r2SCAN meta-GGA gives an O atom (bonded to 3 In and 1 Zn; 3.81 Å from the defect) at an O vacancy (charge 0; the missing O was bonded to 1 In, 1 Ga and 1 Zn; nearest metals Ga at 1.4 Å, In at 1.8 Å, Zn at 2.4 Å, Zn at 3.2 Å and Zn at 3.3 Å) in amorphous In-Ga-Zn oxide (In:Ga:Zn = 1:1:2) (remark: such values missed their lab check; a learned potential made the glass) a ¹⁷O NMR quadrupolar coupling parameter C_Q of 2.73 MHz and a quadrupolar asymmetry parameter η_Q of 0.35.

r2SCAN meta-GGA predicts that an O atom (bonded to 1 In and 2 Zn; 3.25 Å from the defect) at interstitial H (charge -1; as a hydroxyl; nearest metals Zn at 2.5 Å, Zn at 2.5 Å, In at 2.6 Å, Ga at 2.7 Å and Ga at 2.9 Å) in a-InGaZnO4 at a low density of 5.53 g/cm³ (remark: such values missed their lab check; a learned potential made the glass; metals trap two of the electrons, and in HSE06 such forms are almost never as stable as charge +1) has a ¹⁷O NMR quadrupolar coupling parameter C_Q of 3.08 MHz and a quadrupolar asymmetry parameter η_Q of 0.19.

r2SCAN meta-GGA gives an O atom (bonded to 1 In and 3 Zn; 3.03 Å from the defect) at an O vacancy holding one H (charge +1; as H on metal; the missing O was bonded to 1 In and 4 Zn; nearest metals Zn at 1.8 Å, Zn at 2.2 Å, In at 2.2 Å, Zn at 2.6 Å and Zn at 2.7 Å) in amorphous In-Zn oxide (In:Zn = 1:5) (remark: such values missed their lab check; a learned potential made the glass) a ¹⁷O NMR quadrupolar coupling parameter C_Q of 1.89 MHz and a quadrupolar asymmetry parameter η_Q of 0.80.

r2SCAN meta-GGA gives an O atom (bonded to 1 In, 1 Ga and 1 Zn; to 2 In and 1 Zn without the defect; 2.48 Å from the defect) at an O vacancy holding one H (charge -1; as H on metal; the missing O was bonded to 1 In and 2 Ga; nearest metals Ga at 1.8 Å, In at 2.1 Å, Ga at 2.7 Å, In at 3.2 Å and Zn at 3.3 Å) in amorphous In-Ga-Zn-O (In:Ga:Zn = 2:1:1) (remark: such values missed their lab check; a learned potential made the glass; it may ionize in a larger cell; metals trap two of the electrons, and in HSE06 such forms are almost never as stable as charge +1; includes a lasting rearrangement of the glass) a ¹⁷O NMR quadrupolar coupling parameter C_Q of -3.40 MHz and a quadrupolar asymmetry parameter η_Q of 0.61.

r2SCAN meta-GGA gives an O atom (bonded to 2 In and 2 Ga; 2.71 Å from the defect) at an O vacancy (charge 0; the missing O was bonded to 1 In and 2 Ga; nearest metals Ga at 2.0 Å, In at 2.1 Å, Ga at 2.3 Å, In at 2.4 Å and In at 3.2 Å) in amorphous In-Ga mixed oxide with a molar In-to-Ga ratio of 2:1 (remark: such values missed their lab check; a learned potential made the glass) a ¹⁷O NMR quadrupolar coupling parameter C_Q of 3.75 MHz and a quadrupolar asymmetry parameter η_Q of 0.68.

LAK on r2SCAN geometries gives an O atom (bonded to 2 In and 1 Ga; 2.85 Å from the defect) at an O vacancy holding one H (charge -1; as H on metal; the missing O was bonded to 1 In and 2 Ga; nearest metals Ga at 1.9 Å, Ga at 2.0 Å, In at 2.2 Å, In at 3.1 Å and Ga at 3.2 Å) in amorphous In-Ga mixed oxide with a molar In-to-Ga ratio of 1:1 (remark: such values missed their lab check; a learned potential made the glass; it may ionize in a larger cell; metals trap two of the electrons, and in HSE06 such forms are almost never as stable as charge +1) a ¹⁷O NMR quadrupolar coupling parameter C_Q of 4.51 MHz.

r2SCAN meta-GGA predicts that an O atom (bonded to 3 In; 1.64 Å from the defect) at interstitial H (charge +1; as a hydroxyl; nearest metals In at 2.6 Å, Zn at 2.7 Å, In at 2.7 Å, In at 2.7 Å and In at 2.8 Å) in amorphous In-Ga-Zn-O (In:Ga:Zn = 2:1:2) (remark: such values missed their lab check; a learned potential made the glass; the sign means little, as η is near 1) has a ¹⁷O NMR quadrupolar coupling parameter C_Q of 4.39 MHz and a quadrupolar asymmetry parameter η_Q of 0.97.

r2SCAN with semicore states predicts that an O atom (bonded to 3 In and 1 Ga at 1.84 to 2.34 Å) in amorphous In-Ga-Zn oxide (In:Ga:Zn = 2:2:1) (defect-free, quenched sample 7) (remark: such values missed their lab check; a learned potential made the glass) has a ¹⁷O NMR quadrupolar coupling parameter C_Q of -2.40 MHz.

r2SCAN meta-GGA gives an O atom (bonded to 2 Ga and 1 Zn; 3.39 Å from the defect) at an O vacancy (charge +2; the missing O was bonded to 3 Ga; nearest metals Ga at 2.5 Å, Ga at 2.7 Å, Ga at 3.3 Å, Zn at 3.3 Å and Zn at 3.4 Å) in amorphous In-Ga-Zn-O (In:Ga:Zn = 1:2:1) (remark: such values missed their lab check; a learned potential made the glass; includes a lasting rearrangement of the glass) a ¹⁷O NMR quadrupolar coupling parameter C_Q of 4.67 MHz and a quadrupolar asymmetry parameter η_Q of 0.56.

LAK on r2SCAN geometries gives an O atom (bonded to 1 In, 1 Ga and 2 Zn; 2.69 Å from the defect) at interstitial H (charge -1; as a hydroxyl; nearest metals Zn at 2.4 Å, In at 2.6 Å, In at 2.7 Å, In at 2.7 Å and In at 2.8 Å) in amorphous In-Ga-Zn-O (In:Ga:Zn = 5:1:3) (remark: such values missed their lab check; a learned potential made the glass; it may ionize in a larger cell; metals trap two of the electrons, and in HSE06 such forms are almost never as stable as charge +1) a ¹⁷O NMR quadrupolar coupling parameter C_Q of 2.02 MHz.

r2SCAN meta-GGA predicts that an O atom (bonded to 2 Ga and 1 Zn; 3.01 Å from the defect) at an O vacancy (charge +2; the missing O was bonded to 1 Ga and 2 Zn; nearest metals Zn at 2.4 Å, Zn at 2.6 Å, Ga at 2.8 Å, Ga at 3.4 Å and Ga at 3.4 Å) in amorphous In-Ga-Zn oxide (In:Ga:Zn = 1:3:2) (remark: such values missed their lab check; a learned potential made the glass) has a ¹⁷O NMR quadrupolar coupling parameter C_Q of 5.27 MHz and a quadrupolar asymmetry parameter η_Q of 0.31.

HSE06 on r2SCAN geometries predicts that an O atom (bonded to 3 Zn; 2.57 Å from the defect) at interstitial H (charge -1; as H on metal; nearest metals Zn at 1.7 Å, Zn at 1.9 Å, Zn at 2.3 Å, Zn at 2.8 Å and Zn at 3.0 Å) in amorphous Ga-Zn mixed oxide with a molar Ga-to-Zn ratio of 1:1 (remark: such values missed their lab check; a learned potential made the glass; usually not the lowest form at this charge; includes a lasting rearrangement of the glass) has a ¹⁷O NMR quadrupolar coupling parameter C_Q of 4.17 MHz.

r2SCAN meta-GGA gives an O atom (bonded to 2 In and 1 Ga; 3.29 Å from the defect) at an O vacancy holding two H (charge +2; as one H on metal and a hydroxyl; the missing O was bonded to 3 In and 1 Ga; nearest metals Ga at 1.7 Å, In at 2.3 Å, In at 2.6 Å, In at 2.9 Å and In at 3.3 Å) in amorphous In-Ga-Zn oxide (In:Ga:Zn = 3:1:1) (remark: such values missed their lab check; a learned potential made the glass) a ¹⁷O NMR quadrupolar coupling parameter C_Q of 5.84 MHz and a quadrupolar asymmetry parameter η_Q of 0.22.

HSE06 on r2SCAN geometries gives an O atom (bonded to 4 Ga; 2.51 Å from the defect) at an O vacancy holding one H (charge -1; as H on metal; the missing O was bonded to 3 Ga; nearest metals Ga at 1.7 Å, Ga at 1.9 Å, Ga at 2.3 Å, Ga at 3.4 Å and Ga at 3.6 Å) in Ga2O3 in the amorphous state (remark: such values missed their lab check; a learned potential made the glass; metals trap two of the electrons, and in HSE06 such forms are almost never as stable as charge +1) a ¹⁷O NMR quadrupolar coupling parameter C_Q of 5.05 MHz.

LAK on r2SCAN geometries predicts that an O atom (bonded to 1 In, 1 Ga and 2 Zn at 1.90 to 2.47 Å) in amorphous In-Ga-Zn-O (In:Ga:Zn = 1:3:6) (defect-free, quenched sample 4) (remark: such values missed their lab check; a learned potential made the glass) has a ¹⁷O NMR quadrupolar coupling parameter C_Q of 1.52 MHz.

LAK on r2SCAN geometries gives an O atom (bonded to 2 In and 2 Ga; 3.70 Å from the defect) at interstitial H (charge -1; as a hydroxyl; nearest metals Ga at 2.5 Å, In at 2.6 Å, Ga at 2.7 Å, In at 2.7 Å and In at 3.5 Å) in amorphous In-Ga mixed oxide with a molar In-to-Ga ratio of 1:2 (remark: such values missed their lab check; a learned potential made the glass; metals trap two of the electrons, and in HSE06 such forms are almost never as stable as charge +1; includes a lasting rearrangement of the glass) a ¹⁷O NMR quadrupolar coupling parameter C_Q of 3.01 MHz.

r2SCAN with semicore states predicts that an O atom (bonded to 2 Ga and 1 Zn at 1.86 to 2.06 Å) in amorphous In-Ga-Zn-O (In:Ga:Zn = 1:1:4) (defect-free, quenched sample 3) (remark: such values missed their lab check; a learned potential made the glass) has a ¹⁷O NMR quadrupolar coupling parameter C_Q of 4.15 MHz.

HSE06 on r2SCAN geometries gives an O atom (of a hydroxyl; neighbours Ga at 1.92 Å (which has 5 O), Zn at 2.07 Å (4 O), In at 2.52 Å (5 O); H at 0.992 Å; 0.99 Å from the defect) at interstitial H (charge +1; as a hydroxyl; nearest metals Zn at 2.3 Å, Ga at 2.4 Å, Zn at 2.7 Å, In at 2.8 Å and Ga at 2.9 Å) in amorphous In-Ga-Zn oxide (In:Ga:Zn = 3:1:2) (remark: such values missed their lab check; a learned potential made the glass) a ¹⁷O NMR quadrupolar coupling parameter C_Q of -5.10 MHz and a quadrupolar asymmetry parameter η_Q of 0.52.

HSE06 on r2SCAN geometries gives an O atom (bonded to 2 In and 1 Zn; 2.09 Å from the defect) at interstitial H (charge -1; as a hydroxyl; nearest metals Zn at 2.5 Å, Zn at 2.5 Å, Zn at 2.6 Å, In at 2.7 Å and In at 2.7 Å) in amorphous In-Ga-Zn oxide (In:Ga:Zn = 2:1:3) (remark: such values missed their lab check; a learned potential made the glass; metals trap two of the electrons, and in HSE06 such forms are almost never as stable as charge +1; includes a lasting rearrangement of the glass) a ¹⁷O NMR quadrupolar coupling parameter C_Q of -6.17 MHz.

LAK on r2SCAN geometries gives an O atom (bonded to 3 In and 1 Zn; 3.65 Å from the defect) at an O vacancy (charge +2; the missing O was bonded to 2 In, 1 Ga and 1 Zn; nearest metals Zn at 2.0 Å, In at 2.2 Å, Ga at 2.3 Å, In at 2.6 Å and Zn at 3.1 Å) in amorphous In-Ga-Zn-O (In:Ga:Zn = 4:2:3) (remark: such values missed their lab check; a learned potential made the glass) a ¹⁷O NMR quadrupolar coupling parameter C_Q of 1.24 MHz.

r2SCAN meta-GGA predicts that an O atom (bonded to 2 In and 2 Zn; 3.51 Å from the defect) at an O vacancy (charge +2; the missing O was bonded to 1 In and 3 Zn; nearest metals Zn at 2.0 Å, In at 2.3 Å, Zn at 2.4 Å, Zn at 2.5 Å and In at 3.6 Å) in amorphous In-Ga-Zn-O (In:Ga:Zn = 5:1:6) (remark: such values missed their lab check; a learned potential made the glass) has a ¹⁷O NMR quadrupolar coupling parameter C_Q of 1.89 MHz and a quadrupolar asymmetry parameter η_Q of 0.55.

HSE06 on r2SCAN geometries predicts that an O atom (bonded to 1 In and 2 Ga; 3.69 Å from the defect) at interstitial H (charge -1; as a hydroxyl; nearest metals Ga at 2.4 Å, Ga at 2.5 Å, Ga at 2.9 Å, In at 3.1 Å and Ga at 3.3 Å) in amorphous In-Ga-Zn oxide (In:Ga:Zn = 1:4:1) (remark: such values missed their lab check; a learned potential made the glass; metals trap two of the electrons, and in HSE06 such forms are almost never as stable as charge +1) has a ¹⁷O NMR quadrupolar coupling parameter C_Q of 5.59 MHz.

r2SCAN meta-GGA gives an O atom (bonded to 3 In; to 4 In without the defect; 3.11 Å from the defect) at an O vacancy holding one H (charge -1; as H on metal; the missing O was bonded to 3 In and 1 Ga; nearest metals In at 2.1 Å, Ga at 2.2 Å, In at 2.5 Å, In at 2.7 Å and In at 3.7 Å) in amorphous In-Ga mixed oxide with a molar In-to-Ga ratio of 3:1 (remark: such values missed their lab check; a learned potential made the glass; it may ionize in a larger cell; metals trap two of the electrons, and in HSE06 such forms are almost never as stable as charge +1) a ¹⁷O NMR quadrupolar coupling parameter C_Q of 4.35 MHz and a quadrupolar asymmetry parameter η_Q of 0.78.

LAK on r2SCAN geometries predicts that an O atom (bonded to 3 In and 1 Zn; 3.04 Å from the defect) at an O vacancy holding one H (charge +1; as H on metal; the missing O was bonded to 1 In and 3 Zn; nearest metals Zn at 1.9 Å, Zn at 2.0 Å, In at 2.3 Å, Zn at 2.4 Å and Zn at 3.1 Å) in amorphous In-Zn mixed oxide with a molar In-to-Zn ratio of 1:3 (remark: such values missed their lab check; a learned potential made the glass) has a ¹⁷O NMR quadrupolar coupling parameter C_Q of -2.02 MHz.